DFT results

Q: What does HSE06@PBE give for BaBeTe2 in R-3m?
A: The theoretical band gap Eg is 1.22 eV.

Task: estimate the PBEsol result for AlGa2ScO6 in R3 ((0001) in-plane biaxial strain of -2.25%, no out-of-plane cell relaxation).
Answer: theoretical band gap Eg 4.58 eV

Task: estimate the HSE06 result for ZnCd3S3Se in R3m.
Answer: theoretical band gap Eg 2.17 eV

Experiment gives unstrained HfS2 (P-3m1) a band gap of 1.96 eV (indirect).
Q: What does PBE0 give for 1T-HfS2 in P-3m1 (+1.5% biaxial strain in the (0001) plane)?
A: The theoretical band gap Eg is 2.54 eV.

Task: estimate the LDA result for ZnSiN2 in P-6m2 (at 4 GPa).
Answer: theoretical band gap Eg 0.00 eV

Q: What does HSE06@PBE give for SnMgK2O4 in F-43m?
A: The theoretical band gap Eg is 3.32 eV.

Measurements on unstrained BN (hexagonal (h-BN), P63/mmc) find a band gap of 5.8 eV (reflection).
Task: estimate the HSE06@PBE result for h-boron nitride (uniaxial strain ∥ [11-20]: +1%).
Answer: theoretical band gap Eg 4.78 eV

Q: What does mBJ give for WOSe in P-6m2 (uniaxial strain ∥ [0001]: -4.5%)?
A: The theoretical band gap Eg is 0.18 eV.

Q: What does HSE06@PBE give for PbGeO2 in Cm (at a pressure of 2 GPa)?
A: The theoretical band gap Eg is 2.15 eV.

Task: estimate the PBEsol result for GeSi2C2Sn in Imm2 (+1.5% biaxial strain in the (010) plane, other dimensions held).
Answer: theoretical band gap Eg 0.00 eV

Task: estimate the SCAN result for Al3Ti3C5 in P6_3/mmc.
Answer: theoretical band gap Eg 0.00 eV

Q: What does PBE0@PBE give for AlGa3Zn2O8 in R-3m?
A: The theoretical band gap Eg is 5.41 eV.

Task: estimate the HSE06 result for K4GaTaCl12 in R-3m (on the lattice of K4InTaCl12).
Answer: theoretical band gap Eg 2.70 eV

As measured, unstrained In2O3 (corundum (α), R-3c) has an optical gap of 3.7 eV.
Q: What does PBE0@PBE give for rh-indium(III) oxide (uniaxial strain ∥ [0001]: +1.5%)?
A: The theoretical band gap Eg is 3.36 eV.

Q: What does WC give for Pb3NBi in Pm-3m?
A: The theoretical band gap Eg is 0.00 eV.

Q: What does optB86b-vdW give for NiO2 (nickel dioxide) in Cmcm?
A: The theoretical band gap Eg is 0.00 eV.

Q: What does B3LYP give for Pb2MgTeO6 in Fm-3m (+0.75% biaxial strain parallel to (001)) (remark: doubtful: the step to a band edge, which was taken from another method's bands, may not hold here)?
A: The theoretical band gap Eg is 4.37 eV.

Q: What does r2SCAN give for ordered Ta0.75Nb0.25C in C2/m (uniaxial strain ∥ [001]: +0.5%)?
A: The theoretical band gap Eg is 0.00 eV.

Q: What does PBE0@PBE give for Pb2CdCl6 in P3m1?
A: The theoretical band gap Eg is 4.52 eV.

Task: estimate the r2SCAN result for HfZrSi2O8 in Pmm2 (at 7.5 GPa).
Answer: theoretical band gap Eg 3.25 eV

Q: What does LDA (VWN) give for ordered Sn0.5Ge0.5 in I-4m2 (-1% biaxial strain parallel to (110))?
A: The theoretical band gap Eg is 0.00 eV.

Q: What does HSE06@PBE give for an atomically thin sheet of ordered In0.375Ga0.625Se?
A: The theoretical band gap Eg is 2.74 eV.

When GaS (phase not stated) is measured, the band gap is 2.5 eV (indirect, bulk).
Q: What does PBE+D3(BJ) give for GaS (gallium(II) sulfide) in P6_3mc?
A: The theoretical band gap Eg is 1.52 eV.

In experiments on LiGaO2 (orthorhombic, Pna21), the band gap is 5.6 eV.
Q: What does WC give for alpha-lithium gallium oxide?
A: The theoretical band gap Eg is 3.97 eV.

Task: estimate the HSE06@PBE result for NbTaO5 in P2/m.
Answer: theoretical band gap Eg 3.79 eV

Q: What does HSE06 give for Ti2LaKO6 in P4/mmm (-1.2% biaxial strain parallel to (001))?
A: The theoretical band gap Eg is 3.41 eV.

Experimentally, Cs2O (R-3m) has a band gap of 2.0 eV (n-type).
Task: estimate the PBE result for anti-CdCl2-type caesium oxide ((0001) in-plane biaxial strain of -3.6%, no out-of-plane cell relaxation).
Answer: theoretical band gap Eg 0.70 eV

Measurements on HfSiO4 (amorphous) find a band gap of 6.0 eV.
Q: What does PBEsol give for HfSiO4 (hafnium orthosilicate) in C2/m?
A: The theoretical band gap Eg is 4.83 eV.

Q: What does PBEsol give for BiFeSrBaO6 in F-43m (at a pressure of 2 GPa) (remark: not the ground state)?
A: The theoretical band gap Eg is 0.00 eV.

Q: What does vdW-DF-cx give for IrRh in P4/mmm (-0.75% biaxial strain in the (001) plane)?
A: The theoretical band gap Eg is 0.00 eV.

Measurements on unstrained C (diamond, Fd-3m) find a band gap of 5.45 eV (298 K).
Task: estimate the GW (G0W0@PBE) result for diamond (carbon) (-2% biaxial strain parallel to (001)).
Answer: theoretical band gap Eg 5.31 eV

Task: estimate the revPBE result for PdPt in Pm-3m.
Answer: theoretical band gap Eg 0.00 eV